Computed values

formula, symmetry, system, functional, formation energy [eV per atom]
Zn2Ge2PAs3, "P1, #1", P1 order, r2SCAN meta-GGA, -0.20
Hf7Mo, I4/mmm, -, r2SCAN meta-GGA, 0.14